Calculations on Al on Si's site next to Be on Si's site in 4H-SiC [P63mc] (4H polytype, charge -1, spin 1, on the hexagonal site of Si and the hexagonal site of Si, about C1 symmetry) with r2SCAN on HSE06 geometries (remark: such values missed their lab check; the ground state is unsure; not corrected for spin contamination) yield a zero-field splitting D (spin-spin part only) of 2230 MHz and a size of the zero-field splitting E (spin-spin part only) of 259 MHz.